Computed values

- zinc-blende HgSe (F-43m), (110) surface, 20.0 Å film: DFT (PBE) E_vac − E_VBM 5.29 eV [lab value: HgSe (F-43m): ionisation energy = 5.8 eV (photoelectric threshold)]
- rhombohedral Pb₂SSe (R-3m, rhombohedral), (11-20)-oriented surface, 4.2 Å slab: DFT-LDA (remark: doubtful: it includes the strain energy of another functional's geometry) surface energy 0.35 J/m^2